Computed values

With r²SCAN+rVV10, we obtain for polar orthorhombic (Pca21) HfO2 with Sc on 12.5% of the cation sites and compensating vacancies on 3.12% of the O sites ((001) film at +2% biaxial strain, one quasi-random Hf28Sc4O62 cell, uniform polarization reversal through the tetragonal structure) (remark: not checked against measurements; the tetragonal structure is distorted) a switching barrier E_b of 73.6 meV per formula unit, an end-point energy difference of the switching path (final minus initial) at fixed dopant arrangement of 39.0 meV per formula unit and a c-axis spontaneous polarization, half the polarization change on switching of 43.2 μC/cm². Calculations on zinc- and tin-codoped wurtzite AlN, with 12.5% and 12.5% of cation sites occupied, respectively (zero pressure, single Al₃₆Zn₆Sn₆N₄₈ SQS realization, uniform (no nucleation or domain walls) switching through the layered hexagonal structure) with r²SCAN+rVV10 (remark: not checked against measurements) yield a switching barrier E_b of 272.2 meV per formula unit, an end-point energy difference of the switching path (final minus initial) at fixed dopant arrangement of -6.8 meV per formula unit and a c-axis spontaneous polarization, half the polarization change on switching of 130.3 μC/cm². Calculations on polar o-phase ZrO₂ (Pca21, No. 29) with anion-site fractions of 3.12% N and 3.12% F (mechanically free, Zr₃₂O₆₀N₂F₂ cell, homogeneous polarization reversal along the pathway through the tetragonal polymorph) with DFT (PBEsol) (remark: not checked against measurements) yield a switching barrier E_b of 44.9 meV per formula unit, an end-point energy difference of the switching path (final minus initial) at fixed dopant arrangement of 4.3 meV per formula unit and a c-axis spontaneous polarization, half the polarization change on switching of 51.2 μC/cm². Calculations on sodium- and indium-codoped wurtzite ZnO, with 8.33% and 8.33% of cation sites occupied, respectively (stress-free, single Zn₄₀Na₄In₄O₄₈ special quasirandom structure, lowest-barrier path found without constraints for polarization reversal in 48 formula units) with HSE06 on r²SCAN+rVV10 geometries (remark: not checked against measurements) yield a switching barrier E_b of 49.4 meV per formula unit. Calculations on wurtzite GaN with 33.3% Lu on the cation sublattice ((0001) epitaxial film, biaxial strain of +3%, alloy modelled by one Ga₃₂Lu₁₆N₄₈ SQS, spatially uniform P reversal passing through hexagonal BN-like layers) with r²SCAN+rVV10 (remark: not checked against measurements) yield a switching barrier E_b of 210.5 meV per formula unit, an end-point energy difference of the switching path (final minus initial) at fixed dopant arrangement of 1.1 meV per formula unit and a c-axis spontaneous polarization, half the polarization change on switching of 94.9 μC/cm². Calculations on the polar Pca2₁ phase of Hf₀.₅Zr₀.₅O₂ with 3.12 cat.% Zn and 3.12 cat.% W (at zero stress, one Hf₁₅Zr₁₅ZnWO₆₄ SQS realization, spatially uniform switching, roles of polar and spacer layers exchanged) with r²SCAN+rVV10 (remark: not checked against measurements; another path to the same state is lower) yield a switching barrier E_b of 77.8 meV per formula unit. With r²SCAN+rVV10, we obtain for ZrO₂:Ga (Pca2₁, 6.25% cation-site substitution, 1.56% of O sites vacant for charge balance) (ε = +2% (biaxial), (001) film, Zr₃₀Ga₂O₆₃ SQS supercell, uniform P reversal, oxygen moving across the cation planes via a Pbcm structure) (remark: not checked against measurements) a switching barrier E_b of 149.1 meV per formula unit, an end-point energy difference of the switching path (final minus initial) at fixed dopant arrangement of 8.5 meV per formula unit and a c-axis spontaneous polarization, half the polarization change on switching of 74.8 μC/cm². With DFT-LDA, we obtain for zinc- and titanium-codoped wurtzite GaN, with 16.7% and 16.7% of cation sites occupied, respectively ((0001) epitaxial film, biaxial strain of -2%, alloy modelled by one Ga₃₂Zn₈Ti₈N₄₈ SQS, spatially uniform P reversal passing through hexagonal BN-like layers) (remark: not checked against measurements) a switching barrier E_b of 515.3 meV per formula unit, an end-point energy difference of the switching path (final minus initial) at fixed dopant arrangement of -0.3 meV per formula unit and a c-axis spontaneous polarization, half the polarization change on switching of 141.6 μC/cm². With HSE06 on r²SCAN+rVV10 geometries, we obtain for the polar Pca2₁ phase of ZrO₂ with 3.12 cat.% Mg and 6.25 cat.% Nb (zero stress, single Zr₂₉Nb₂MgO₆₄ SQS, homogeneous polarization switching via Pbcm, O ions crossing the cation planes) (remark: not checked against measurements) a switching barrier E_b of 156.1 meV per formula unit. With r²SCAN+rVV10, we obtain for polar orthorhombic HfO₂ (No. 29) with 3.12% of the anions replaced by N and 1.56% of the O sites vacant to balance charge ((111) thin film, ε_biaxial = +2%, Hf₃₂O₆₁N₂ supercell, coherent switching by interchange of the polar and spacer layers) (remark: not checked against measurements; another path to the same state is lower) a switching barrier E_b of 83.8 meV per formula unit. Calculations on wurtzite GaN with Ca on 8.33% of the cation sites and Hf on 8.33% of the cation sites ((0001) film at +2% biaxial strain, one quasi-random Ga40Ca4Hf4N48 cell, uniform polarization reversal through the layered hexagonal structure) with DFT (r2SCAN) (remark: not checked against measurements) yield a switching barrier E_b of 350.0 meV per formula unit, an end-point energy difference of the switching path (final minus initial) at fixed dopant arrangement of 11.2 meV per formula unit and a c-axis spontaneous polarization, half the polarization change on switching of 114.9 μC/cm². Calculations on Hf₀.₅Zr₀.₅O₂:Ga (Pca2₁, 12.5% cation-site substitution, 3.12% of O sites vacant for charge balance) (ε = 0% (biaxial), (001) film, Hf₁₄Zr₁₄Ga₄O₆₂ SQS supercell, uniform P reversal, oxygen moving across the cation planes via a Pbcm structure) with DFT (r2SCAN) (remark: not checked against measurements; includes an atom's hop to another site) yield a switching barrier E_b of 161.1 meV per formula unit, an end-point energy difference of the switching path (final minus initial) at fixed dopant arrangement of 17.2 meV per formula unit and a c-axis spontaneous polarization, half the polarization change on switching of 77.5 μC/cm². With DFT (r2SCAN), we obtain for polar orthorhombic (Pca21) HfO2 with La on 6.25% of the cation sites and Ta on 6.25% of the cation sites ((001) film at -2% biaxial strain, one quasi-random Hf28La2Ta2O64 cell, uniform polarization reversal with the polar and spacer layers swapping roles) (remark: not checked against measurements) a switching barrier E_b of 65.3 meV per formula unit, an end-point energy difference of the switching path (final minus initial) at fixed dopant arrangement of -3.6 meV per formula unit and a c-axis spontaneous polarization, half the polarization change on switching of 56.3 μC/cm². With DFT-LDA, we obtain for magnesium- and germanium-codoped wurtzite AlN, with 25% and 25% of cation sites occupied, respectively (zero pressure, single Al₂₄Mg₁₂Ge₁₂N₄₈ SQS realization, uniform (no nucleation or domain walls) switching through the layered hexagonal structure) (remark: not checked against measurements) a switching barrier E_b of 230.9 meV per formula unit, an end-point energy difference of the switching path (final minus initial) at fixed dopant arrangement of 12.1 meV per formula unit and a c-axis spontaneous polarization, half the polarization change on switching of 131.9 μC/cm². Calculations on zinc- and tin-codoped wurtzite GaN, with 8.33% and 8.33% of cation sites occupied, respectively (stress-free, single Ga₄₀Zn₄Sn₄N₄₈ special quasirandom structure, lowest-barrier path found without constraints for polarization reversal in 48 formula units) with DFT-LDA (remark: not checked against measurements) yield a switching barrier E_b of 115.2 meV per formula unit. Calculations on polar orthorhombic (Pca21) ZrO2 with Sc on 3.12% of the cation sites and Cl on 1.56% of the anion sites (stress-free, one quasi-random Zr31ScO63Cl cell, uniform polarization reversal through the tetragonal structure) with r²SCAN+rVV10 (remark: not checked against measurements) yield a switching barrier E_b of 54.3 meV per formula unit, an end-point energy difference of the switching path (final minus initial) at fixed dopant arrangement of 9.5 meV per formula unit and a c-axis spontaneous polarization, half the polarization change on switching of 52.8 μC/cm².